{"compound": "molybdenum at the coincidence interface joining Ru(0001) to a graphene bilayer", "system": "substituting on the most compressed Ru site, one solute atom per 0.82 nm², matched at 13:16 surface cells, rotated by 13.9°, graphene strained by -1% and -1%", "method": "r2SCAN+rVV10", "remark": "not checked against measurements; an idealized interface, with no sites tried inside the graphene", "segregation energy from a substitutional site in bulk Ru (negative if bound) [eV]": -0.15}
{"compound": "interstitial C inside the layer in free-standing monolayer 2H-MoTe2", "method": "hybrid DFT (HSE06)", "remark": "such sites, shapes and spins missed their lab check", "Bader charge of the C atom (charge -2) [e]": -0.94}